Computed values

- Hf2Pt2InSb in I-42d, (001) surface, ending in half a plane of Pt over Hf2InSb: r2SCAN tensile surface stress averaged over directions 1.3 N/m